Calculated properties

At the RPBE//r2SCAN+rVV10 level, the reaction Al-O-H* + SiH(NMe2)3 → Al-O-SiH(NMe2)2* + HNMe2 (next cycle's ligand exchange; following O-H* + AlMe3 → O-AlMe2* + CH4 and then O-AlMe2* + H2O → O-AlMe(OH)* + CH4 and then O-AlMe(OH)* + H2O → O-Al(OH)2* + CH4; the grafted Al is bonded to one O and one OH of the surface) on hydroxylated α-cristobalite SiO$_2$(101) (single silanols, 4.9 OH/nm²) (in-plane supercell area of 1.63 nm²) (remark: not checked against measurements; the starting surface has a lower form) shows an adsorption energy before reaction (negative if bound) of 0.15 eV, a reaction energy (from the separated reactants to the separated products) of -0.55 eV, a reaction energy (from the separated reactants to the separated products, at the best site found) of -0.70 eV, a reaction energy (from the separated reactants to the adsorbed products, before desorption) of -0.13 eV and a desorption energy of the gaseous product of -0.42 eV.
At the r2SCAN+rVV10 level, the etch step (*Si)3Si(OH) + H2O(g) → (*Si)2Si(OH)2 + *SiH (H2O breaking the Si-Si back bond) on fully OH-capped Si(111) (1:1 ratio of OH to top-layer Si) (simulation cell of 1.15 nm²) (remark: not checked against measurements) shows an adsorption energy before reaction (negative if bound) of -0.84 eV and a reaction energy (from the separated reactants to the product) of -0.52 eV.